Simulation summary

Task: estimate the HSE12s result for triclinic ordered Al$_{0.25}$Ga$_{0.75}$P$_{0.25}$As$_{0.5}$Sb$_{0.25}$ in P1, no. 1.
Answer: calculated bandgap 1.45 eV

Q: What does HSE06+D3(BJ) give for cubic CS$_{2}$ in Pa-3, no. 205 (under 1.5 GPa)?
A: The mean atomic volume is 22.8 Å3/atom.